Computed values

r2SCAN+D3(BJ) gives 1T-vanadium diselenide ((0001) in-plane biaxial strain of +1.6%) a density of states within about 0.2 eV of the Fermi level of 0.556 states/eV per atom, a mean Fermi velocity of 1.812 10⁵ m/s, a spin polarisation near the Fermi level of 82.40 %, a largest spin moment on one atom of 1.337 μB, an energy relative to the unstrained cell of 4.161 meV/atom and a mean in-plane stress, positive in tension of 1.928 GPa.
HSE06 predicts that In2 Ni1 Pd3 in P-3m1 (remark: without LO-TO splitting) has a top optical phonon of 194 cm-1.
HSE06 predicts that Ag1 Cu1 Ga1 Ir1 in F-43m has a lowest optical phonon at the zone centre (negative if imaginary) of 122.3 cm⁻¹.
AM05 gives Mg1 Pt2 Si2 in C2/m an energy of formation of -0.73 eV/atom.